{"formula": "SiO2(101) (α-cristobalite, 4.9 single silanols/nm²)", "case": "reaction O-GaEt(OH)* + H2O → O-Ga(OH)2* + C2H6 (co-reactant's ligand exchange; following O-H* + GaEt3 → O-GaEt2* + C2H6 and then O-GaEt2* + H2O → O-GaEt(OH)* + C2H6; the grafted Ga is bonded to one O and one OH of the surface), slab area 1.63 nm² per cell", "xc": "transition-state theory on r2SCAN+rVV10", "remark": "this method missed its lab check on barriers; a higher saddle may lie on the way", "decadic logarithm of the rate of passage over the barrier (s⁻¹ per empty site) starting from gas at 1 Torr and 200 °C": -6.1, "decadic logarithm of the rate of passage over the barrier (s⁻¹ per empty site) starting from gas at 1 Torr and 300 °C": -4.6, "decadic logarithm of the rate of passage over the barrier (s⁻¹ per empty site) starting from gas at 1 Torr and 400 °C": -3.6, "lg(k/s⁻¹) for passage over the barrier from the adsorbed state at 100 °C": -9.8, "lg(k/s⁻¹) for passage over the barrier from the adsorbed state at 200 °C": -4.8, "lg(k/s⁻¹) for passage over the barrier from the adsorbed state at 300 °C": -1.6}